Simulation summary

- otherwise H-terminated 3C-SiC(001)-(2×1) surface, reaction SiH2Cl* + H* → SiH2* + HCl(g) (elimination from an adsorbed fragment; the group's Cl leaves with the other site's H, and its Si atom bonds to that site) at the two atoms of one dimer (Si-SiH2Cl and Si-H), slab model with a 1.52 nm² lateral cell: r2SCAN+rVV10 (remark: other bonds change too) transition-state interatomic distance of the Cl–H bond made in the reaction 1.69 Å, transition-state interatomic distance of the Si–Si bond made in the reaction 2.43 Å, d(Si–Cl) at the TS (bond cleaved) 2.97 Å, d(Si–H) at the TS (bond cleaved) 1.69 Å, νi(TS), lower bound 657 cm-1